Compound; Symmetry; System; experiment; Method; Remark; Result
cubic ordered CdSe0.25S0.75; P-43m, No. 215; -; -; DFT (PBEsol); -; "highest zone-centre vibration of the computed cell 277.3 cm⁻¹; energy of mixing from CdS and CdSe in the F-43m structure 4.499 meV/atom"
orthorhombic K3Cl2Br(001) slab; Immm, No. 71; 6.9 Å thick; -; PBE+D3(BJ); -; surface energy 0.47 J/m2
orthorhombic VTiSi4; F222, No. 22; -; -; revPBE; -; density of states within about 0.2 eV of the Fermi level 0.338 states/eV per atom
hexagonal gallium(II) sulfide (GaS); P-6m2, No. 187; 2D sheet, 4 layers thick; -; PBE+D3(BJ); -; electron affinity 3.98 eV
frohbergite (iron ditelluride); -; (010) face, 9.2 Å thick; -; DFT (PBEsol); doubtful; density of states within about 0.2 eV of the Fermi level 0.892 states/eV per atom
tetragonal ordered Sc0.5Al0.5N(110) slab; P4/mmm, No. 123; 8.6 Å thick; -; DFT (r2SCAN); -; electron affinity 1.91 eV
Cu3Au-type Ni3Mn; -; -; ordered moment = 3.18 μB (for Mn, ordered alloy, average Mn moment); DFT (LDA); -; "density of states within about 0.2 eV of the Fermi level 1.013 states/eV per atom; spin polarisation near the Fermi level -7.37 %; largest spin moment on one atom 3.432 μB"
rhombohedral InAgAu(11-20) slab; R3m, No. 160; 6.2 Å thick; -; DFT (r2SCAN); -; work function 4.39 eV